clean (100) surface of TiN, surface Ti atom (bonded to 5 N, and to 2 C of the adsorbate; 0.1 Å below the adsorbate-free surface's top heavy atom) beside intact adsorbed benzaldehyde, areal coverage of 0.86 per square nanometer by r²SCAN ΔSCF on r²SCAN+rVV10 geometries (remark: its lab check passed, but had no case like this; its calibration, in a metal, may not carry over) -> binding energy of the Ti 2p3/2 photoemission line (zero at the Fermi level, calibrated using one measured line) 454.92 eV
bare C54-TiSi2(001), surface Ti atom (bonded to 7 Si, and to N of the adsorbate; 0.2 Å above the adsorbate-free surface's top heavy atom; one of 2 alike) beside reacted Sn(NMe2)4 (split into C2H6NSn (on Si and Ti), 2 × C2H6N (on Ti) and C2H6N (on Si)), coverage 0.64 per nm² by r²SCAN ΔSCF on r²SCAN+rVV10 geometries (remark: its lab check passed, but had no case like this; the thin slab distorts; the surface is metastable, as it has a lower form; its calibration, in a metal, may not carry over; other products may be lower) -> binding energy of the Ti 2p3/2 photoemission line (zero at the Fermi level, calibrated using one measured line) 454.17 eV